Relaxed structures from a DFT study of Mo(cyclo[CCHCHCHCHCH]) adsorbed on Mo(321) precovered with 7.2 C per nm²

They can include metastable forms and reference structures, such as a clean host or a free molecule. Learned potentials proposed many of the starting structures, and made any amorphous part.

A slab (C14H5Mo67), relaxed in rev-vdW-DF2 with the first 30 atoms held:
86
Lattice="9.9571 0 0 -1.9914 11.1768 0 0 0 25" pbc="T T F"
Mo 0 0 6
Mo 7.966 1.863 6
Mo 5.974 3.726 6
Mo 3.983 5.588 6
Mo 1.991 7.451 6
Mo 0 9.314 6
Mo 2.987 0.532 6.841
Mo 0.996 2.395 6.841
Mo 8.961 4.258 6.841
Mo 6.97 6.121 6.841
Mo 4.978 7.983 6.841
Mo 2.987 9.846 6.841
Mo 5.974 1.065 7.683
Mo 3.983 2.927 7.683
Mo 1.991 4.79 7.683
Mo 0 6.653 7.683
Mo 7.966 8.516 7.683
Mo 5.974 10.379 7.683
Mo 8.961 1.597 8.525
Mo 6.97 3.46 8.525
Mo 4.978 5.322 8.525
Mo 2.987 7.185 8.525
Mo 0.996 9.048 8.525
Mo -0.996 10.911 8.525
Mo 3.983 0.266 9.366
Mo 1.991 2.129 9.366
Mo 0 3.992 9.366
Mo 7.966 5.854 9.366
Mo 5.974 7.717 9.366
Mo 3.983 9.58 9.366
Mo 0.963 6.387 10.13
Mo 7.017 0.786 10.223
Mo 5.011 2.674 10.216
Mo 3.002 4.511 10.171
Mo -1.028 8.234 10.239
Mo 6.958 10.085 10.22
Mo 4.026 6.889 10.996
Mo 2.02 8.767 10.999
Mo 0 10.655 10.958
Mo 0.022 1.311 11.097
Mo 8.029 3.213 11.11
Mo 6.037 5.037 11.092
Mo 5.042 0.008 11.801
Mo 3.051 1.873 11.908
Mo 1.032 3.688 11.873
Mo 4.95 9.273 11.915
Mo 6.963 7.42 12.011
Mo -0.969 5.575 12.059
Mo 1.923 6.114 12.519
Mo 6.192 2.237 12.743
Mo 0.101 8.031 12.714
Mo 8.074 0.47 12.781
Mo 4.023 4.221 12.761
Mo 8.04 9.847 12.844
Mo 1.047 10.456 13.298
Mo 1.075 1.024 13.615
Mo 4.345 6.776 13.63
Mo 9.164 3.064 13.697
Mo 6.64 4.866 13.691
C 3.982 8.728 13.963
C 8.642 5.104 14.18
C 6.292 6.875 14.17
Mo 3.764 10.724 14.211
C 5.292 3.364 14.266
Mo 2.073 3.492 14.332
C 2.856 5.461 14.31
Mo 6.028 8.916 14.33
Mo 4.1 1.689 14.377
Mo 8.287 7.265 14.519
Mo 0.586 5.723 14.595
Mo 2.116 8.389 14.772
C 7.787 9.366 15.041
C 1.974 10.444 15.2
C 0.272 7.636 15.301
Mo -0.285 9.728 15.3
H 8.783 0.49 15.654
C 9.608 1.209 15.685
C 1.001 0.671 15.76
C 9.257 2.586 15.932
C 2.029 1.709 15.992
C 0.375 3.521 16.243
H 8.245 2.809 16.285
H 3.009 1.322 16.352
C 1.694 3.031 16.471
H 0.091 4.472 16.722
H 2.416 3.604 17.058

A slab (C14H5Mo67), relaxed in rev-vdW-DF2 with the first 30 atoms held:
86
Lattice="9.9571 0 0 -1.9914 11.1768 0 0 0 25" pbc="T T F"
Mo 0 0 6
Mo 7.966 1.863 6
Mo 5.974 3.726 6
Mo 3.983 5.588 6
Mo 1.991 7.451 6
Mo 0 9.314 6
Mo 2.987 0.532 6.841
Mo 0.996 2.395 6.841
Mo 8.961 4.258 6.841
Mo 6.97 6.121 6.841
Mo 4.978 7.983 6.841
Mo 2.987 9.846 6.841
Mo 5.974 1.065 7.683
Mo 3.983 2.927 7.683
Mo 1.991 4.79 7.683
Mo 0 6.653 7.683
Mo 7.966 8.516 7.683
Mo 5.974 10.379 7.683
Mo 8.961 1.597 8.525
Mo 6.97 3.46 8.525
Mo 4.978 5.322 8.525
Mo 2.987 7.185 8.525
Mo 0.996 9.048 8.525
Mo -0.996 10.911 8.525
Mo 3.983 0.266 9.366
Mo 1.991 2.129 9.366
Mo 0 3.992 9.366
Mo 7.966 5.854 9.366
Mo 5.974 7.717 9.366
Mo 3.983 9.58 9.366
Mo 6.96 0.786 10.125
Mo 4.954 2.663 10.159
Mo 2.957 4.504 10.217
Mo 0.971 6.381 10.215
Mo -0.967 8.232 10.22
Mo 7.018 10.095 10.201
Mo 8.009 3.173 10.998
Mo 6.02 5.047 11.041
Mo 3.988 6.897 10.978
Mo 0.067 1.32 11.067
Mo 2.002 8.773 11.091
Mo 0.064 10.646 11.087
Mo 5.019 9.257 11.802
Mo 7.054 7.444 11.865
Mo 3.04 1.85 12.025
Mo 0.983 3.704 11.983
Mo 8.939 5.587 11.969
Mo 3.064 11.137 12.009
Mo 7.962 0.46 12.566
Mo 5.972 2.4 12.581
Mo 4.05 4.281 12.687
Mo 2.031 6.113 12.727
Mo 8.038 9.772 12.762
Mo 0.093 7.992 12.888
Mo 4.975 6.726 13.386
Mo 0.948 10.529 13.545
Mo 8.35 3.21 13.648
Mo 3.049 8.588 13.567
Mo 0.574 1.152 13.698
C 4.278 10.357 13.721
C 8.111 5.145 14.004
C 2.623 1.292 14.21
C 0.297 3.186 14.213
Mo 5.953 9.129 14.293
Mo 2.266 3.357 14.407
Mo 0.263 5.322 14.409
Mo 7.899 7.021 14.412
C 7.128 10.926 14.391
Mo 4.577 2.086 14.62
C 6.619 2.668 14.707
Mo 6.027 4.704 14.65
Mo 7.207 0.702 14.815
C 4.095 4.075 15.144
Mo 3.09 5.895 15.111
C 6.028 7.127 15.123
C 0.329 8.946 15.091
C -0.108 7.525 15.212
C 1.727 9.325 15.369
H -0.447 9.63 15.47
C 2.656 8.292 15.885
H 1.907 10.3 15.855
C 0.767 6.69 16.091
H 3.562 8.689 16.356
C 2.066 7.145 16.561
H 0.248 6.003 16.786
H 2.387 6.899 17.579

A slab (C8Mo66), relaxed in rev-vdW-DF2 with the first 30 atoms held:
74
Lattice="9.9571 0 0 -1.9914 11.1768 0 0 0 25" pbc="T T F"
Mo 0 0 6
Mo 7.966 1.863 6
Mo 5.974 3.726 6
Mo 3.983 5.588 6
Mo 1.991 7.451 6
Mo 0 9.314 6
Mo 2.987 0.532 6.841
Mo 0.996 2.395 6.841
Mo 8.961 4.258 6.841
Mo 6.97 6.121 6.841
Mo 4.978 7.983 6.841
Mo 2.987 9.846 6.841
Mo 5.974 1.065 7.683
Mo 3.983 2.927 7.683
Mo 1.991 4.79 7.683
Mo 0 6.653 7.683
Mo 7.966 8.516 7.683
Mo 5.974 10.379 7.683
Mo 8.961 1.597 8.525
Mo 6.97 3.46 8.525
Mo 4.978 5.322 8.525
Mo 2.987 7.185 8.525
Mo 0.996 9.048 8.525
Mo -0.996 10.911 8.525
Mo 3.983 0.266 9.366
Mo 1.991 2.129 9.366
Mo 0 3.992 9.366
Mo 7.966 5.854 9.366
Mo 5.974 7.717 9.366
Mo 3.983 9.58 9.366
Mo 6.968 0.788 10.119
Mo 4.955 2.674 10.163
Mo 2.959 4.499 10.205
Mo 0.981 6.357 10.233
Mo -0.969 8.225 10.217
Mo 7.023 10.087 10.2
Mo 8.041 3.182 11.002
Mo 3.974 6.893 10.984
Mo 0.077 1.313 11.081
Mo 6.016 5.04 11.05
Mo 2.013 8.776 11.082
Mo 0.064 10.647 11.092
Mo 4.994 9.286 11.819
Mo 6.992 7.437 11.87
Mo 5.052 0.011 11.98
Mo 3.043 1.862 12.022
Mo 1.016 3.693 12.005
Mo 8.939 5.572 11.991
Mo 7.991 0.442 12.547
Mo 6.042 2.417 12.557
Mo 2.022 6.127 12.729
Mo 4.021 4.294 12.752
Mo 0.085 7.955 12.793
Mo 8.081 9.711 12.832
Mo 4.876 6.765 13.418
Mo 2.997 8.631 13.482
Mo 0.894 10.498 13.463
Mo 0.587 1.148 13.745
Mo 8.424 3.199 13.666
C 4.195 10.432 13.788
C 8.205 5.167 14.101
C 2.639 1.269 14.212
C 0.379 3.192 14.252
Mo 0.27 5.286 14.345
Mo 7.874 7.106 14.266
Mo 5.898 9.145 14.286
C 7.147 10.904 14.376
Mo 4.672 1.907 14.531
Mo 2.387 3.299 14.469
Mo 6.103 4.642 14.501
C 6.686 2.644 14.694
Mo 7.271 0.697 14.829
C 4.224 3.986 14.961
C 6.029 7.074 15.031
